Simulation summary

Compound  System  Functional  Remark  Segregation energy from the same sort of site in bulk TiSi2 (negative if bound) (most stable site) [eV]
Ru on the Ti sublattice at the (113) twin in C54 TiSi<sub>2</sub>  1.4 at./nm² of solute, a < b < c  r2SCAN  not checked against measurements  -1.14